First-principles data

1. amorphous InGaZnO4 generated with a cooling rate of 270 K/ps, O atom (bonded to 3 Ga; 2.94 Å from the defect) at an O vacancy holding two H (charge 0; as two H on metals; the missing O was bonded to 2 Ga and 1 Zn; nearest metals Zn at 1.8 Å, Ga at 2.0 Å, Ga at 2.2 Å, In at 3.6 Å and Zn at 3.7 Å): DFT (r2SCAN) (remark: such values missed their lab check; a learned potential made the glass; includes a lasting rearrangement of the glass) ¹⁷O C_Q 6.32 MHz, asymmetry η_Q of the quadrupole coupling tensor 0.07